Simulation summary

When a neutral La vacancy (next to 3 Pd and 4 Pt) in La4PtPd3 (space group Pmm2) (32-atom cell, from the pure elements) is calculated with r2SCAN+D3(BJ)-ATM+SOC (remark: doubtful: it includes the strain energy of another functional's geometry), the E_f is 3.22 eV.